Computed values

MoO(OH)_ads → MoO2_ads + H_ads on silicon-terminated tetragonal MoSi2(112) | rev-vdW-DF2 (remark: this method puts whole depositions too far uphill) | ΔE_rxn (species adsorbed separately) -0.65 eV
neutral Rb atom interacting with a neutral Cs atom in vacuum, lowest state found, referenced to the free atoms | scalar-relativistic MP2 (remark: not checked against measurements) | interaction energy at a separation of 0.4 Å 5489.9 eV | interaction energy at a separation of 0.45 Å 3914.4 eV | interaction energy at a separation of 0.5 Å 2901.9 eV | interaction energy at a separation of 0.6 Å 1698.9 eV | interaction energy at a separation of 0.7 Å 1017.2 eV | interaction energy at a separation of 0.8 Å 623.0 eV
gas-phase formation of Ir(NH2NH)(CO)3 and HCl from IrCl(CO)3 and N2H4 by protonolysis | r²SCAN-D4//ωB97X-D3(BJ) (remark: the same calculation in ωB97M-V missed its lab check on transition metals' reaction enthalpies) | reaction enthalpy ΔHr (298 K) 68.7 kJ/mol
a single W adatom on one layer of pseudomorphic Mo on Ru(0001) | r²SCAN+rVV10 (remark: the added element's arrangement is assumed) | shortest adatom–Mo bond length at the saddle point of the hop with the lowest activation energy 2.39 Å | vertical distance above the clean surface's outermost atom at the saddle of the minimum-barrier hop 1.79 Å | Bader partial charge at the lowest-barrier hop's transition state -0.14 e | unsigned Hirshfeld spin moment of the adatom in the transition state for the easiest hop 0.00 μB
amorphous In-Ga-O with In:Ga = 3:1, O atom (bonded to 4 In; 3.37 Å from the defect) at interstitial H (charge +1; as a hydroxyl; nearest metals In at 2.6 Å, In at 2.7 Å, In at 2.8 Å, In at 2.9 Å and In at 3.0 Å) | HSE06 on r²SCAN geometries (remark: such values missed their lab check; a learned potential made the glass; includes a lasting rearrangement of the glass) | oxygen-17 quadrupolar coupling C_Q -1.96 MHz
Mo in Im-3m, free-standing 0.73 nm thick (111) film, 8 atomic layers, with 5.8 N atoms/nm² adsorbed in an ordered layer on the top face, 300 K, current along [10-1] | PBEsol on rescaled r²SCAN geometries (remark: not checked against measurements) | ballistic electrical conductance per unit transverse length 3.73 G₀/nm | conductance per unit cross-section in the ballistic limit 0.400 ×10¹⁵ S/m² | conductance per unit cross section relative to bulk in the ballistic limit 0.324 | bulk-normalized conductivity (CRTA, same τ as bulk) 0.0858 | ballistic conductance ratio G/G_clean (same crystallographic direction) 0.526
oxygen interstitial defect in amorphous In-Ga-Zn oxide of metal composition In:Ga:Zn = 2:1:1, at a site where it rests at charge 0 as a peroxide ion, with O bonded to In at 2.19 Å, In at 2.19 Å, and O bonded to Zn at 1.94 Å, Zn at 2.04 Å, Fermi level at the conduction band minimum, against ½O2 | DFT (r2SCAN) (remark: a learned potential made the glass; not checked against measurements, and a related check on crystals missed; one site in one model) | ΔEf (charge 0) 0.73 eV | ΔEf (charge -2) -0.85 eV
layered hexagonal (held flat) Ga0.75Sc0.25N with Y on 8.33% of the cation sites, stress-free, one quasi-random Ga32Sc12Y4N48 cell | DFT (PBEsol) (remark: not checked against measurements) | a-axis lattice parameter 3.476 Å | lattice parameter c 4.596 Å